Within DFT-LDA, PtNiGeSi (P21/m) is found to have a N(E) within ~0.2 eV of EF of 0.351 states/eV per atom. RhNiAs (P4/nmm) was studied in GGA-PBE, where its N(E) within ~0.2 eV of EF equals 0.158 states/eV per atom. Within r2SCAN+SOC, a (0001) film of TaSi2 (about 11 Å thick, with Ti for the outermost Ta) is found to have a N(E) within ~0.2 eV of EF of 0.681 states/eV per atom. Within GGA-PBEsol, the PtCuAl₃ (11-20) surface (No. 156) (4.2 Å film) is found to have a N(E) within ~0.2 eV of EF of 0.383 states/eV per atom.